When WMoSe2Te2 (No. 156) (biaxial ε_∥ = +0.75%, (0001) plane) is calculated with PBE+D3(BJ), the mean electron effective mass is 0.48 m_e. We ran SevenNet-l3i5 (machine-learned potential) on NbMoN2 (No. 174) and found that its lowest optical phonon at the zone centre (negative if imaginary) is 72.68 cm⁻¹. When Na2SrSnO4 (No. 187) (uniaxial strain ∥ [0001]: +1.6%, transverse dimensions constant) is calculated with GLLB-SC, the hole mass (harmonic mean over directions) is 2.787 m_e. We ran PBEsol on AlB2-type YSi2 (lattice fixed to that of YGa2) and found that its density of states within about 0.2 eV of the Fermi level is 0.591 states/eV per atom, its mean Fermi velocity is 6.981 10⁵ m/s, its elastic constant C11 is 76.97 GPa, its elastic constant C12 is 92.86 GPa, its elastic constant C13 is 30.28 GPa and its elastic constant C33 is 106.6 GPa. When AgCu4Al5 (C2/m) is calculated with PET-OMat-S (machine-learned potential), the volume is 14.8 Å³/atom. When Na6SiWO8 (No. 3) (biaxial ε_∥ = -1%, (100) plane) is calculated with PBEsol (remark: doubtful), the hole mass (harmonic mean over directions) is 2.941 m_e. We ran MACE-MPA-0 (machine-learned potential) on La2ScAlO6 (P4/mmm) and found that its elastic constant C44 is 96.18 GPa, its Poisson's ratio (Hill average) is 0.257, its longitudinal speed of sound in a polycrystal is 7.197 km/s, its transverse speed of sound in a polycrystal is 4.119 km/s and its elastic Debye temperature is 591.3 K. We ran rev-vdW-DF2 on B3PAs2 (No. 44) (biaxial ε_∥ = +0.8%, (100) plane) (remark: without LO-TO splitting) and found that its highest zone-center phonon frequency is 744 cm-1.